First-principles data

clean RuAl(110) surface, surface Ru atom (bonded to 6 Al and 4 Ru, and to F of the adsorbate; level with the adsorbate-free surface's top heavy atom) beside adsorbed atomic F, 1.00 nm⁻² coverage by PBEsol ΔSCF on r2SCAN+rVV10 geometries (remark: its lab check passed, but had no case like this) → ruthenium 3d5/2 core-electron binding energy shift (ΔCEBE) from the same level in the substrate -0.12 eV